Relaxed structures from a DFT study of one H2 molecule in amorphous Hf2Si2O5N2

They can include metastable forms, forms that only their symmetry keeps from distorting, and reference structures, such as a clean host or a free molecule. Many lattices were held, and may come from another functional. Learned potentials proposed many of the starting structures, and made any amorphous part.

A cell of the film with one added H2 (2 H, 20 Hf, 20 N, 50 O and 20 Si atoms), relaxed in r2SCAN+rVV10:
112
Lattice="10.8754 -0.0649 -0.2074 -0.0651 11.0764 -0.2528 -0.2066 -0.2568 11.6955" pbc="T T T"
N 6.135 4.404 -0.212
Si 6.718 6.005 -0.089
N 5.211 6.904 -0.146
Si 10.169 3.802 0.026
N 9.947 5.513 0.327
O 8.601 10.693 0.297
N 0.986 3.449 0.547
N 2.931 9.199 0.594
O 8.965 2.974 0.717
O 2.949 5.064 0.725
Hf 7 2.778 0.825
Hf 1.308 1.283 0.93
N 0.735 7.749 0.909
Hf 4.923 8.638 1.066
O 6.591 0.814 1.16
Si 10.803 6.424 1.461
O 6.995 8.71 1.542
Hf 4.765 5.291 1.59
Si 1.62 8.997 1.634
O 3.068 1.557 1.742
Si 1.849 4.348 1.739
N 7.097 5.977 1.673
O 0.762 10.41 1.703
O 5.138 3.169 1.84
Hf 7.338 10.61 2.213
O 0.904 5.435 2.445
O 4.194 7.274 2.444
O 5.206 10.198 2.42
O 0.268 1.723 2.587
Si 3.94 2.457 2.722
O 9.963 7.052 2.675
Hf 8.167 7.612 2.851
O 9.01 9.617 2.909
O 7.543 3.47 2.974
N 2.901 3.871 3.046
Si 7.017 5.045 3.135
O 2.122 8.706 3.159
Hf 10.514 0.087 3.268
O 8.644 1.168 3.475
O 5.462 5.114 3.503
Si 3.329 7.766 3.805
O 4.415 1.545 3.954
Si 8.371 2.631 4.141
O 7.99 5.786 4.16
O 6.828 10.486 4.306
Hf 4.789 10.764 4.323
Si 2.68 4.706 4.546
O 9.681 3.475 4.553
N 2.602 6.433 4.564
O 7.79 8.028 4.841
N 4.226 8.769 4.862
O 0.641 0.102 5.14
O 1.275 4.371 5.316
O 7.333 2.523 5.41
Si 7.62 9.532 5.393
O 3.756 4.153 5.631
Si 10.61 4.291 5.65
N 10.363 5.948 6.041
N 8.998 10.155 6.055
H 2.495 1.779 6.168
Hf 8.305 6.34 6.225
O 5.933 6.264 6.287
Hf 1.5 6.796 6.303
O 4.996 0.513 6.433
Hf 4.993 7.992 6.649
Hf 0.097 10.498 6.631
H 2.123 2.146 6.701
O 6.585 9.437 6.665
Si 7.314 3.103 6.945
O 8.028 4.533 6.942
N 1.23 8.719 6.933
O 10.587 3.338 6.957
Hf 4.613 4.974 7.138
N 3.361 6.748 7.399
O 5.866 3.322 7.694
O 3.949 9.684 7.675
O 8.111 1.995 7.831
Hf 8.094 -0.016 7.938
Si 4.784 0.107 7.947
O 8.047 7.383 7.908
O 10.164 0.491 8.101
Si 2.333 9.344 8.065
O 1.83 -0.148 8.323
Hf 10.306 2.447 8.629
O 5.579 7.306 8.747
O 6.144 -0.031 8.815
O 3.912 1.198 8.822
N 3.962 4.671 9.169
N 1.416 2.434 9.308
Si 7.156 7.46 9.277
Si 2.331 1.033 9.474
O 10.162 6.559 9.573
Hf 3.775 6.689 9.64
N 2.504 8.665 9.617
O 8.464 -0.166 9.849
Hf 5.146 3.058 9.848
N 9.631 3.823 10.016
O 7.123 8.828 10.1
O 1.913 6.051 10.227
N 7.623 6.151 10.349
Hf 2.219 3.986 10.441
Si 9.245 5.496 10.371
O 10.425 9.315 10.378
Hf 0.687 7.723 10.579
O 6.488 1.702 10.657
Hf 6.579 10.702 10.677
Si 9.504 10.566 10.775
N 2.337 0.195 10.926
O 3.593 2.682 10.926
Si 3.035 9.815 10.879
O 4.717 9.783 11.005
O 10.428 0.851 11.083

A cell of the film with one added H2 (2 H, 20 Hf, 20 N, 50 O and 20 Si atoms), relaxed in r2SCAN+rVV10:
112
Lattice="10.8754 -0.0649 -0.2074 -0.0651 11.0764 -0.2528 -0.2066 -0.2568 11.6955" pbc="T T T"
Si 6.73 6.012 -0.091
N 5.222 6.913 -0.139
Si 10.174 3.796 0.024
N 9.96 5.507 0.328
O 8.589 10.685 0.295
N 0.988 3.439 0.556
N 2.917 9.21 0.599
O 8.961 2.976 0.709
O 2.948 5.05 0.739
Hf 6.994 2.786 0.813
Hf 1.304 1.274 0.945
N 0.733 7.75 0.927
Hf 4.912 8.643 1.077
O 6.589 0.821 1.156
O 6.987 8.707 1.548
Hf 4.765 5.303 1.585
N 7.097 5.972 1.67
Si -0.071 6.484 1.677
Si 1.615 8.997 1.653
O 0.759 10.41 1.731
O 3.067 1.553 1.751
O 5.129 3.181 1.82
Si 1.848 4.338 1.753
Hf 7.338 10.612 2.206
O 4.178 7.271 2.449
O 5.201 10.203 2.415
O 0.904 5.429 2.455
O 0.259 1.719 2.599
Si 3.946 2.461 2.718
O 9.954 7.044 2.676
Hf 8.162 7.612 2.852
O 9.01 9.619 2.911
O 7.521 3.463 2.966
N 2.897 3.861 3.061
Si 7.007 5.042 3.13
O 2.118 8.699 3.176
Hf 10.516 0.092 3.298
O 8.63 1.16 3.469
O 5.452 5.115 3.5
Si 3.321 7.754 3.823
O 4.45 1.556 3.942
Si 8.346 2.621 4.13
O 7.975 5.786 4.153
O 6.821 10.492 4.3
Hf 4.785 10.771 4.319
O 9.663 3.461 4.517
Si 2.668 4.691 4.562
N 2.598 6.42 4.592
O 7.775 8.036 4.838
N 4.231 8.768 4.86
O 0.662 0.132 5.168
O 1.253 4.339 5.304
O 7.322 2.522 5.408
Si 7.621 9.544 5.384
Si 10.578 4.29 5.603
O 3.724 4.137 5.67
N 10.326 5.953 5.963
N 9.003 10.17 6.037
Hf 8.283 6.346 6.212
O 5.944 6.273 6.276
Hf 1.484 6.769 6.337
O 4.983 0.518 6.428
Hf 5.005 8.004 6.645
Hf 0.098 10.489 6.639
O 6.602 9.46 6.671
Si 7.308 3.104 6.943
O 10.541 3.365 6.937
O 8.013 4.538 6.936
N 1.223 8.7 6.957
Hf 4.618 4.993 7.139
N 3.402 6.784 7.405
O 5.863 3.326 7.697
O 3.953 9.689 7.677
O 8.107 1.994 7.825
Hf 8.093 -0.017 7.936
Si 4.781 0.116 7.944
H 0.798 5.362 7.896
O 8.072 7.391 7.907
O 10.167 0.491 8.1
H 1.549 5.414 8.065
Si 2.34 9.341 8.067
O 1.837 -0.144 8.311
Hf 10.306 2.453 8.608
O 5.607 7.297 8.749
O 6.141 -0.021 8.812
O 3.907 1.211 8.812
N 3.952 4.684 9.163
N 1.415 2.447 9.296
Si 7.18 7.466 9.276
Si 2.327 1.043 9.466
O 10.203 6.545 9.571
Hf 3.802 6.708 9.649
N 2.512 8.674 9.624
O 8.465 -0.156 9.849
Hf 5.146 3.068 9.836
N 9.645 3.822 10.011
O 7.128 8.838 10.092
O 1.958 6.076 10.291
Si 9.264 5.498 10.373
N 7.648 6.165 10.356
O 10.419 9.307 10.386
Hf 2.224 3.991 10.454
Hf 0.708 7.73 10.601
O 6.478 1.706 10.65
Hf 6.575 10.707 10.674
Si 9.498 10.561 10.778
N 2.333 0.206 10.921
O 3.595 2.689 10.921
Si 3.032 9.827 10.884
O 4.715 9.786 11.013
O 10.428 0.839 11.101
N 5.937 4.157 11.463

A cell of the film with one added H2 (2 H, 20 Hf, 20 N, 50 O and 20 Si atoms), relaxed in r2SCAN+rVV10:
112
Lattice="10.8754 -0.0649 -0.2074 -0.0651 11.0764 -0.2528 -0.2066 -0.2568 11.6955" pbc="T T T"
Si 6.73 6.027 -0.077
N 5.218 6.924 -0.121
Si 10.186 3.806 0.048
N 9.961 5.516 0.342
O 8.588 10.673 0.334
N 1.004 3.452 0.582
N 2.933 9.227 0.647
O 8.984 2.978 0.742
O 2.954 5.088 0.737
Hf 7.015 2.804 0.828
N 0.72 7.765 0.909
Hf 1.334 1.292 0.992
Hf 4.924 8.656 1.1
O 6.604 0.841 1.187
Hf 4.771 5.326 1.598
O 6.993 8.718 1.574
N 7.1 5.986 1.688
Si -0.068 6.5 1.682
Si 1.607 8.992 1.663
O 3.097 1.533 1.846
O 5.144 3.216 1.794
Si 1.868 4.368 1.762
O 0.767 10.414 1.771
Hf 7.333 10.624 2.244
O 5.214 10.22 2.441
O 0.924 5.461 2.462
O 4.195 7.282 2.467
O 0.293 1.734 2.647
Si 4.006 2.496 2.734
O 9.96 7.059 2.685
Hf 8.168 7.626 2.879
O 9.01 9.627 2.943
O 7.531 3.477 2.987
N 2.933 3.889 3.06
Si 7.014 5.055 3.15
O 2.077 8.629 3.183
Hf 10.495 0.11 3.315
O 8.635 1.181 3.494
O 5.459 5.123 3.516
Si 3.33 7.756 3.834
H 2.826 0.257 3.896
O 4.626 1.644 3.946
H 2.579 10.681 3.993
Si 8.356 2.645 4.158
O 7.987 5.793 4.178
O 6.838 10.489 4.338
Hf 4.792 10.821 4.34
O 9.666 3.492 4.557
Si 2.691 4.692 4.575
N 2.628 6.418 4.611
O 7.793 8.034 4.873
N 4.221 8.784 4.872
O 0.573 0.165 5.22
O 1.269 4.33 5.291
O 7.329 2.538 5.432
Si 7.607 9.535 5.433
Si 10.617 4.29 5.645
O 3.736 4.118 5.682
N 10.378 5.948 6.047
N 8.98 10.143 6.124
Hf 8.315 6.342 6.24
O 5.922 6.27 6.3
Hf 1.506 6.81 6.331
O 4.956 0.536 6.458
Hf 4.982 8.002 6.654
O 6.558 9.445 6.694
Hf 0.071 10.5 6.694
Si 7.312 3.114 6.967
O 10.587 3.341 6.953
O 8.031 4.542 6.97
N 1.232 8.731 6.968
Hf 4.606 4.984 7.161
N 3.355 6.76 7.431
O 5.867 3.335 7.718
O 3.945 9.693 7.703
O 8.109 2 7.847
O 8.053 7.389 7.915
Hf 8.084 -0.008 7.991
Si 4.771 0.12 7.973
Si 2.334 9.359 8.099
O 10.158 0.501 8.156
O 1.827 -0.133 8.358
Hf 10.306 2.469 8.63
O 6.133 -0.01 8.838
O 3.902 1.213 8.846
O 5.583 7.305 8.766
N 3.958 4.685 9.19
N 1.409 2.446 9.335
Si 7.162 7.477 9.284
Si 2.327 1.05 9.51
O 10.17 6.549 9.57
Hf 3.779 6.703 9.662
N 2.502 8.684 9.655
O 8.462 -0.103 9.907
Hf 5.146 3.074 9.863
N 9.637 3.824 10.037
O 7.13 8.863 10.076
O 1.915 6.067 10.246
Si 9.251 5.501 10.388
N 7.642 6.186 10.373
O 10.399 9.315 10.379
Hf 2.219 4.001 10.459
Hf 0.675 7.731 10.584
O 6.477 1.71 10.677
Hf 6.574 10.72 10.711
Si 9.498 10.567 10.821
O 3.592 2.7 10.948
Si 3.032 9.829 10.921
N 2.345 0.217 10.968
O 4.717 9.791 11.038
O 10.445 0.828 11.181
N 5.96 4.169 11.464

A cell of the film with one added H2 (2 H, 20 Hf, 20 N, 50 O and 20 Si atoms), relaxed in r2SCAN+rVV10:
112
Lattice="10.8754 -0.0649 -0.2074 -0.0651 11.0764 -0.2528 -0.2066 -0.2568 11.6955" pbc="T T T"
N 5.223 6.938 -0.162
Si 6.728 6.037 -0.102
Si 10.185 3.828 0.009
N 9.968 5.538 0.303
O 8.615 10.721 0.297
N 1 3.474 0.544
N 2.953 9.245 0.601
O 8.979 3.007 0.704
O 2.956 5.099 0.719
Hf 7.012 2.813 0.811
Hf 1.319 1.31 0.937
N 0.752 7.783 0.903
Hf 4.943 8.671 1.054
O 6.612 0.85 1.156
O 7.013 8.742 1.527
Hf 4.777 5.317 1.575
Si -0.061 6.514 1.643
Si 1.643 9.026 1.632
O 3.083 1.573 1.741
Si 1.861 4.378 1.735
N 7.098 6.003 1.665
O 0.781 10.435 1.725
O 5.148 3.198 1.817
Hf 7.361 10.643 2.207
O 0.915 5.47 2.436
O 4.232 7.299 2.431
O 5.231 10.225 2.413
O 0.279 1.748 2.595
O 9.935 7.053 2.631
Si 3.959 2.482 2.709
Hf 8.154 7.64 2.842
O 9.032 9.642 2.908
O 7.55 3.494 2.962
N 2.914 3.891 3.037
Si 7.02 5.067 3.127
O 2.167 8.721 3.147
Hf 10.535 0.118 3.289
O 8.657 1.194 3.476
O 5.465 5.131 3.494
Si 3.373 7.774 3.796
O 4.457 1.576 3.935
Si 8.377 2.66 4.133
O 7.984 5.813 4.157
O 6.846 10.509 4.3
Hf 4.809 10.795 4.315
O 9.685 3.508 4.535
Si 2.7 4.717 4.544
N 2.651 6.44 4.554
H 0.055 7.74 4.707
H 0.607 8.265 4.666
O 7.819 8.056 4.842
N 4.25 8.794 4.854
O 0.681 0.133 5.158
O 1.279 4.39 5.286
O 7.34 2.559 5.402
Si 7.64 9.562 5.391
O 3.747 4.13 5.642
Si 10.624 4.307 5.634
N 10.369 5.964 6.033
N 9.017 10.195 6.047
Hf 8.293 6.359 6.226
O 5.946 6.286 6.287
Hf 1.469 6.867 6.25
O 5.006 0.544 6.426
Hf 4.997 8.017 6.65
O 6.606 9.471 6.663
Hf 0.114 10.529 6.65
Si 7.321 3.129 6.94
O 10.596 3.348 6.932
O 8.045 4.554 6.947
N 1.229 8.758 7.003
Hf 4.6 5.003 7.125
N 3.366 6.789 7.376
O 5.875 3.358 7.687
O 3.964 9.721 7.677
O 8.117 2.016 7.82
Hf 8.105 0.009 7.936
Si 4.799 0.143 7.941
O 8.057 7.412 7.902
O 10.177 0.516 8.114
Si 2.352 9.392 8.091
O 1.861 -0.092 8.318
Hf 10.324 2.476 8.615
O 5.59 7.349 8.741
O 6.157 0 8.811
O 3.935 1.245 8.813
N 3.97 4.707 9.156
N 1.431 2.477 9.298
Si 7.167 7.495 9.272
Si 2.355 1.084 9.474
O 10.175 6.593 9.56
Hf 3.784 6.726 9.622
N 2.528 8.707 9.634
O 8.477 -0.131 9.85
Hf 5.158 3.094 9.832
N 9.642 3.849 9.998
O 7.139 8.861 10.096
O 1.927 6.09 10.223
N 7.637 6.182 10.339
Hf 2.23 4.025 10.433
Si 9.258 5.524 10.352
O 10.441 9.35 10.378
O 6.496 1.735 10.648
Hf 0.7 7.758 10.57
Hf 6.594 10.738 10.674
Si 9.517 10.599 10.775
N 2.353 0.238 10.923
O 3.603 2.718 10.913
Si 3.054 9.86 10.887
O 4.736 9.825 11.005
O 10.442 0.881 11.088
N 5.941 4.18 11.468

A cell of the film with one added H2 (2 H, 20 Hf, 20 N, 50 O and 20 Si atoms), relaxed in r2SCAN+rVV10:
112
Lattice="10.8754 -0.0649 -0.2074 -0.0651 11.0764 -0.2528 -0.2066 -0.2568 11.6955" pbc="T T T"
Si 6.7 5.991 -0.091
N 5.189 6.887 -0.14
Si 10.155 3.772 0.031
N 9.93 5.481 0.33
O 8.562 10.645 0.319
N 0.972 3.417 0.562
N 2.896 9.182 0.615
O 8.951 2.945 0.722
O 2.922 5.051 0.723
Hf 6.983 2.765 0.813
N 0.691 7.729 0.907
Hf 1.302 1.255 0.968
Hf 4.893 8.619 1.078
O 6.569 0.802 1.169
Si 10.776 6.397 1.466
Hf 4.741 5.286 1.579
O 6.962 8.682 1.554
Si 1.581 8.96 1.649
Si 1.835 4.329 1.746
N 7.071 5.953 1.673
O 3.064 1.499 1.816
O 5.114 3.176 1.783
O 0.744 10.383 1.757
Hf 7.301 10.586 2.225
O 0.891 5.418 2.449
O 4.166 7.245 2.446
O 5.179 10.18 2.425
O 0.255 1.703 2.617
Si 3.969 2.454 2.716
O 9.929 7.019 2.679
Hf 8.137 7.591 2.863
O 8.98 9.592 2.923
O 7.5 3.444 2.97
N 2.898 3.847 3.044
Si 6.982 5.022 3.134
O 2.067 8.614 3.17
Hf 10.458 0.081 3.291
O 8.599 1.148 3.475
O 5.427 5.089 3.499
Si 3.309 7.718 3.816
O 4.58 1.598 3.93
H 2.569 10.591 4.02
H 2.759 0.241 4.077
Si 8.325 2.612 4.142
O 7.953 5.758 4.164
O 6.812 10.451 4.319
Hf 4.766 10.778 4.325
O 9.635 3.457 4.542
Si 2.658 4.656 4.556
N 2.597 6.383 4.589
O 7.763 7.998 4.858
N 4.206 8.739 4.854
O 0.519 0.158 5.204
O 1.238 4.297 5.277
O 7.298 2.505 5.416
Si 7.578 9.498 5.417
Si 10.586 4.256 5.63
O 3.704 4.082 5.662
N 10.348 5.914 6.032
N 8.95 10.105 6.11
Hf 8.285 6.306 6.226
O 5.894 6.229 6.288
Hf 1.476 6.777 6.31
O 4.937 0.503 6.44
Hf 4.957 7.963 6.641
O 6.529 9.41 6.677
Hf 0.038 10.472 6.673
O 10.556 3.305 6.937
N 1.206 8.702 6.934
Si 7.283 3.079 6.952
O 8.004 4.506 6.955
Hf 4.573 4.945 7.143
N 3.325 6.724 7.412
O 5.837 3.301 7.702
O 3.915 9.66 7.679
O 8.079 1.966 7.832
O 8.022 7.354 7.902
Hf 8.053 -0.043 7.974
Si 4.744 0.085 7.954
O 10.127 0.466 8.141
Si 2.303 9.325 8.073
O 1.797 -0.165 8.334
Hf 10.276 2.435 8.616
O 6.103 -0.049 8.823
O 3.873 1.179 8.825
O 5.553 7.274 8.751
N 3.928 4.649 9.173
N 1.38 2.412 9.316
Si 7.132 7.441 9.271
Si 2.297 1.015 9.488
O 10.142 6.525 9.566
Hf 3.748 6.668 9.644
N 2.47 8.649 9.628
Hf 5.117 3.039 9.848
O 8.431 -0.149 9.887
N 9.611 3.795 10.02
O 7.1 8.823 10.071
O 1.887 6.033 10.235
Hf 2.188 3.965 10.444
Si 9.224 5.471 10.376
N 7.611 6.148 10.357
O 10.378 9.285 10.375
Hf 0.653 7.7 10.58
O 6.448 1.674 10.66
Hf 6.544 10.682 10.693
Si 9.47 10.536 10.804
N 2.314 0.18 10.944
O 3.562 2.664 10.931
Si 3.001 9.793 10.895
O 4.685 9.755 11.018
O 10.413 0.8 11.151
N 5.927 4.132 11.454

A cell of the film with one added H2 (2 H, 20 Hf, 20 N, 50 O and 20 Si atoms), relaxed in r2SCAN+rVV10:
112
Lattice="10.6183 -0.4815 -0.1056 -0.5127 11.6139 -0.2839 -0.089 -0.2561 11.6091" pbc="T T T"
Si 7.159 9.565 -0.247
O 2.118 4.402 -0.098
O 1.243 11.398 -0.066
Hf 5.961 0.963 0.08
Hf 1.261 7.533 0.089
N 10.364 2.762 0.36
H 8.155 6.534 0.383
O 7.454 2.244 0.499
N 6.135 10.686 0.534
O 3.767 11.349 0.662
Si 2.91 0.668 0.92
O 4.446 3.898 0.884
Si 0.839 4.422 0.928
O 8.41 9.321 0.879
Si 5.526 5.119 0.972
H 8.351 6.471 1.099
O 0.511 9.141 1.113
O 0.362 5.965 1.22
O 4.29 8.807 1.387
Si 4.78 10.321 1.489
O 6.742 4.488 1.834
Si 7.118 2.919 1.939
O 4.995 6.335 1.876
O 9.135 0.178 2.023
O 2.453 7.115 2.05
Si 8.393 10.275 2.24
Hf 9.919 1.94 2.272
O 5.825 1.958 2.27
Si 4.026 7.546 2.384
N 2.69 1.213 2.496
N 1.332 4.064 2.501
Si 0.36 9.216 2.724
O 9.889 9.958 2.9
O 8.336 2.837 3.007
O 4.676 10.91 3.024
Si 2.089 2.718 3.219
O -0.355 7.782 3.209
O 7.203 9.927 3.23
Hf 1.085 6.01 3.401
N 1.71 9.862 3.479
Hf 4.608 1.382 3.737
N 0.634 1.99 3.874
N 3.573 3.166 3.983
N 4.441 7.884 3.986
O 7.776 6.665 4.193
Hf 1.453 0.132 4.266
Si 9.351 6.816 4.503
Hf 6.095 10.855 4.696
N 10.159 5.333 4.831
O 1.736 7.441 4.756
Hf 5.894 6.72 4.871
O 6 1.085 5.031
Hf 2.861 9.09 4.979
O 2.047 4.982 5.063
O 3.085 0.698 5.34
Si 3.433 4.12 5.361
O -0.209 11.277 5.545
O 9.703 7.991 5.559
O 8.346 -0.114 5.666
N 4.685 5.221 5.801
N 4.61 10.056 6.001
Hf 9.756 3.661 6.195
Si 9.757 0.17 6.349
O 10.13 1.723 6.401
Hf 1.412 6.443 6.509
O 3.031 3.074 6.58
N 6.149 7.645 6.641
O 1.73 9.705 6.644
Si 3.191 1.473 6.833
N 3.412 7.605 6.94
Si 4.812 8.63 6.884
Hf -0.244 9.649 7.12
O 8.119 3.702 7.202
Si 4.262 6.061 7.248
O 4.623 1.173 7.475
O 9.264 10.968 7.503
N 0.219 5.094 7.689
O 2.795 5.416 7.718
O 2.01 0.989 7.811
O 6.755 10.311 7.79
O 0.758 7.799 7.921
O 8.825 7.859 8.143
Hf 5.313 -0.397 8.41
O 4.693 9.06 8.514
O 5.229 5.867 8.556
Hf 6.992 8.473 8.671
Hf 2.463 8.967 8.684
Si 7.996 3.521 8.854
Hf 9.903 6.255 8.945
O 0.549 10.124 9.123
O 3.007 10.901 9.087
O 6.397 3.506 9.176
Hf 1.748 4.445 9.164
Hf 8.429 -0.02 9.292
N 8.833 2.137 9.396
O 8.552 4.943 9.458
Si 5.293 4.601 9.615
Hf 1.796 0.574 9.736
O 0.988 2.639 9.656
N 3.763 3.891 9.761
N 6.425 0.441 9.862
N 8.072 9.817 10.075
O 0.856 5.906 10.164
N 10.35 0.124 10.408
Si 10.166 1.825 10.398
O 2.445 8.093 10.428
O -0.439 8.034 10.613
O 6.415 8.039 10.591
Hf 10.06 9.62 10.83
O 5.769 5.247 11.055
N 3.24 1.52 11.278
Si 3.391 3.213 11.262

A cell of the film with one added H2 (2 H, 20 Hf, 20 N, 50 O and 20 Si atoms), relaxed in r2SCAN+rVV10:
112
Lattice="10.6183 -0.4815 -0.1056 -0.5127 11.6139 -0.2839 -0.089 -0.2561 11.6091" pbc="T T T"
Si 7.16 9.573 -0.27
O 2.133 4.402 -0.089
O 1.229 11.417 -0.064
Hf 5.956 0.964 0.08
Hf 1.272 7.54 0.094
N 10.39 2.745 0.372
O 7.465 2.227 0.504
N 6.136 10.687 0.522
O 3.761 11.329 0.641
Si 2.917 0.666 0.914
O 4.471 3.897 0.882
Si 0.854 4.418 0.938
O 8.412 9.301 0.851
Si 5.541 5.127 0.974
O 0.511 9.142 1.115
O 0.365 5.962 1.217
O 4.306 8.789 1.377
Si 4.781 10.308 1.468
O 6.788 4.504 1.795
Si 7.135 2.927 1.933
O 5.006 6.318 1.912
O 9.123 0.152 2.025
O 2.462 7.111 2.053
Si 8.381 10.242 2.224
Hf 9.914 1.913 2.265
O 5.836 1.984 2.287
Si 4.033 7.542 2.39
N 2.718 1.213 2.494
N 1.357 4.073 2.509
Si 0.351 9.207 2.725
O 9.87 9.935 2.906
O 8.35 2.841 3.004
O 4.668 10.907 3
Si 2.102 2.715 3.214
O -0.357 7.769 3.208
O 7.167 9.857 3.171
Hf 1.087 6.009 3.403
N 1.705 9.852 3.474
Hf 4.623 1.381 3.742
N 0.643 1.978 3.852
N 3.582 3.159 3.992
N 4.445 7.896 3.99
Hf 1.466 0.124 4.25
O 7.777 6.655 4.204
Si 9.352 6.815 4.508
Hf 6.082 10.793 4.649
N 10.162 5.336 4.849
O 1.733 7.439 4.758
Hf 5.893 6.715 4.868
O 6.02 1.036 5.025
Hf 2.854 9.087 4.98
O 2.054 4.987 5.061
O 3.083 0.696 5.336
Si 3.432 4.117 5.364
O -0.18 11.283 5.541
O 8.373 -0.216 5.562
O 9.7 8.003 5.551
N 4.691 5.213 5.802
N 4.606 10.052 5.993
Hf 9.748 3.68 6.211
Si 9.741 0.143 6.3
O 10.03 1.716 6.357
Hf 1.422 6.439 6.514
O 3.006 3.075 6.579
N 6.143 7.639 6.638
O 1.734 9.708 6.642
Si 3.161 1.471 6.83
N 3.412 7.601 6.934
Si 4.808 8.63 6.881
H 7.352 1.145 7.085
Hf -0.242 9.654 7.114
O 8.13 3.787 7.243
Si 4.273 6.063 7.246
O 4.583 1.177 7.487
O 9.235 10.968 7.467
H 7.011 1.477 7.669
N 0.237 5.088 7.701
O 2.809 5.415 7.721
O 1.97 0.989 7.797
O 6.745 10.293 7.785
O 0.764 7.803 7.915
O 8.836 7.86 8.139
Hf 5.315 -0.395 8.397
O 4.68 9.066 8.507
O 5.241 5.873 8.554
Hf 7.001 8.473 8.659
Hf 2.465 8.973 8.682
Si 8.022 3.564 8.895
Hf 9.919 6.267 8.953
O 0.546 10.132 9.114
O 3.002 10.91 9.073
O 6.418 3.526 9.206
Hf 1.764 4.45 9.171
Hf 8.422 0.007 9.261
N 8.848 2.167 9.414
O 8.575 4.969 9.522
Si 5.301 4.62 9.625
Hf 1.799 0.58 9.729
O 1.003 2.646 9.665
N 3.778 3.895 9.766
N 6.418 0.424 9.87
N 8.074 9.837 10.057
O 0.882 5.92 10.166
N 10.348 0.129 10.38
Si 10.178 1.829 10.402
O 2.446 8.116 10.434
O -0.429 8.041 10.614
O 6.415 8.049 10.572
Hf 10.053 9.63 10.817
O 5.761 5.286 11.061
N 3.26 1.52 11.277
Si 3.407 3.214 11.265

A cell of the film with one added H2 (2 H, 20 Hf, 20 N, 50 O and 20 Si atoms), relaxed in r2SCAN+rVV10:
112
Lattice="10.6183 -0.4815 -0.1056 -0.5127 11.6139 -0.2839 -0.089 -0.2561 11.6091" pbc="T T T"
H 3.387 6.281 -0.16
Si 7.156 9.541 -0.24
O 2.107 4.355 -0.11
O 1.24 11.41 -0.079
Hf 5.949 0.943 0.069
Hf 1.313 7.551 0.081
N 10.352 2.765 0.352
O 7.454 2.21 0.49
N 6.129 10.67 0.532
O 3.756 11.319 0.657
Si 2.915 0.658 0.915
O 4.434 3.932 0.897
Si 0.835 4.419 0.924
O 8.379 9.254 0.899
Si 5.55 5.119 0.986
O 0.525 9.135 1.112
O 0.385 5.973 1.197
O 4.3 8.781 1.393
Si 4.776 10.304 1.488
O 6.78 4.475 1.812
Si 7.12 2.896 1.923
O 5.038 6.326 1.925
O 9.154 0.136 1.974
O 2.469 7.111 2.101
Hf 9.913 1.909 2.246
O 5.805 1.963 2.245
Si 8.391 10.247 2.23
Si 4.044 7.534 2.413
N 2.69 1.21 2.488
N 1.328 4.065 2.497
Si 0.363 9.207 2.721
O 9.885 9.938 2.897
O 8.328 2.788 2.998
O 4.668 10.903 3.018
Si 2.082 2.715 3.21
O -0.35 7.771 3.204
O 7.205 9.939 3.238
Hf 1.089 6.012 3.4
N 1.709 9.861 3.476
Hf 4.599 1.384 3.722
N 0.626 1.977 3.852
N 3.565 3.164 3.98
N 4.455 7.894 4.008
O 7.776 6.656 4.189
Hf 1.448 0.125 4.265
Si 9.35 6.813 4.497
Hf 6.089 10.865 4.687
N 10.162 5.337 4.837
O 1.731 7.448 4.766
Hf 5.9 6.712 4.875
O 5.996 1.095 5.011
Hf 2.859 9.092 4.976
O 2.055 4.99 5.059
O 3.079 0.7 5.332
Si 3.436 4.12 5.358
O 9.678 8.006 5.542
O -0.231 11.279 5.533
O 8.325 -0.098 5.684
N 4.693 5.216 5.802
N 4.616 10.06 6.002
Hf 9.769 3.669 6.196
Si 9.747 0.179 6.347
O 10.134 1.728 6.386
Hf 1.433 6.442 6.516
O 3.027 3.078 6.578
O 1.715 9.727 6.623
N 6.135 7.622 6.659
Si 3.191 1.476 6.825
N 3.41 7.61 6.935
Si 4.812 8.633 6.885
Hf -0.264 9.652 7.103
O 8.133 3.719 7.203
Si 4.286 6.072 7.249
O 4.629 1.18 7.457
O 9.26 10.976 7.499
N 0.242 5.088 7.693
O 2.82 5.419 7.722
O 2.007 0.999 7.801
O 6.763 10.289 7.8
O 0.751 7.812 7.897
O 8.827 7.848 8.147
Hf 5.323 -0.389 8.393
O 4.682 9.072 8.511
O 5.236 5.874 8.574
Hf 2.452 9.018 8.638
Hf 6.992 8.457 8.676
Si 8.017 3.521 8.853
Hf 9.928 6.257 8.951
O 0.536 10.143 9.1
O 3.007 10.938 9.051
O 6.417 3.514 9.172
Hf 1.77 4.434 9.155
Hf 8.433 -0.035 9.301
N 8.836 2.125 9.383
O 8.594 4.928 9.472
O 0.987 2.632 9.649
Si 5.314 4.599 9.624
Hf 1.793 0.584 9.727
N 3.785 3.885 9.771
N 6.429 0.435 9.854
O 0.935 5.941 10.138
N 8.08 9.798 10.092
N 10.348 0.121 10.405
Si 10.165 1.821 10.391
O 2.376 8.287 10.428
O -0.43 8.017 10.623
O 6.394 8.031 10.588
Hf -0.542 10.09 10.919
O 5.802 5.238 11.067
H 3.533 6.684 11.172
N 3.279 1.509 11.282
Si 3.406 3.202 11.268
